We ran r2SCAN on Li8Sb(10-12) (P-3m1, no. 164) and found that its WF is 2.72 eV. When Pd2Cu11Zn7(001) (P4/mmm, no. 123) (differently terminated) is calculated with r2SCAN, the WF is 4.20 eV. When the (112) surface of HfTaAl6 (P4/mmm) is calculated with r2SCAN, the WF is 4.13 eV. We ran r2SCAN on Y2BiO(001) (P4/nmm, no. 129) and found that its WF is 2.46 eV. When MgAuAl(110) (P4/nmm, no. 129) is calculated with r2SCAN, the WF is 4.17 eV. When TiNbRu2(111) (Fm-3m, no. 225) is calculated with r2SCAN, the WF is 3.70 eV. When Pd3B2(10-14) (R-3c, no. 167) is calculated with r2SCAN, the WF is 4.60 eV. We ran r2SCAN on Nb2Ni(103) (I4/mcm, no. 140) (spin-unpolarized) and found that its WF is 4.01 eV. We ran r2SCAN on HfTaCN(01-15) (R-3m, no. 166) and found that its WF is 3.50 eV. We ran PBEsol on Mo2TcGe(001) (P4_2/mmc, no. 131) and found that its WF is 4.53 eV. When ScCo4Cd(110) (F-43m, no. 216) is calculated with r2SCAN, the WF is 4.09 eV. We ran r²SCAN+rVV10 on the (001) surface of Ti2SeS3 (C2/m) and found that its WF is 5.80 eV. When the (103) surface of ZnSb2 (I41/amd) is calculated with r2SCAN, the WF is 4.78 eV. We ran r2SCAN on the (011) surface of Ca2La3GeAs2N (Cmcm) and found that its WF is 2.55 eV. When the (40-1) surface of Zr5Mo (C2/m) is calculated with r2SCAN, the WF is 3.43 eV. We ran r2SCAN on the (11-23) surface of Ca3Mg6Ge2Si3 (P63/m) and found that its WF is 3.64 eV. We ran r2SCAN on the (001) surface of Ru2Al4Si (Pnma) and found that its WF is 4.61 eV. When SrSc3Te6(021) (C2/m, no. 12) is calculated with PBEsol, the WF is 5.06 eV. When YCo2B2(105) (I4/mmm, no. 139) (spin-unpolarized) is calculated with PBEsol, the WF is 3.38 eV. When AgO2(210) (P4_2/mnm, no. 136) is calculated with r2SCAN, the WF is 6.33 eV. When the (10-1) surface of Hf3NiGe3 (C2/m) (no spin) is calculated with r2SCAN, the WF is 3.84 eV. When Y2Zr3Ru2(100) (C2/c, no. 15) is calculated with r2SCAN, the WF is 2.58 eV. When Y2MoRu3(11-23) (R-3m, no. 166) is calculated with r2SCAN, the WF is 3.60 eV. When YMg4Cu(110) (Cmmm, no. 65) is calculated with r2SCAN, the WF is 3.50 eV.